Formula & Symmetry & System & Functional & DOS near E$_{F}$ (about ±0.4 eV) [states/eV per atom] \\
\hline
orthorhombic MgSc$_{2}$In & Pmmm & V$_{In}^{×}$, 32-atom simulation cell & r2SCAN & 0.911 \\
rhombohedral Ag$_{2}$TcI$_{6}$ & R$\bar{3}$ & Li$_{i}^{×}$, 36-atom simulation cell & HISS & 0.593 \\
Pd3Bi2S2 & I213 & neutral Pd interstitial, 28-atom cell & r2SCAN+rVV10 & 0.268 \\
monoclinic HfZr$_{3}$Ta$_{2}$N$_{6}$ & Cm & V$_{Zr}^{×}$ (site 1 of 3), 36-atom simulation cell & HSE06 & 0.227 \\